K6CoO4 (space group P63mc) by PBE+U => maximum spin magnetic moment on a single atom 2.620 μ_B